Calculated properties

- thermal ALD of Mo on Mo(111) from MoO2Br2, then H2, doses: 10 Pa for 2 s then 100 Pa for 10 s, with 5 s purges: a mean-field microkinetic model on rev-vdW-DF2 (worse than guessing on published processes) (remark: this model missed its lab check; a real surface may go on oxidising; by-products leave only because the model's crowding weakens their binding; self-limited growth, with solid MoO2 favoured) net growth per cycle (GPC) of Mo at 300 °C 0.32 atoms/nm²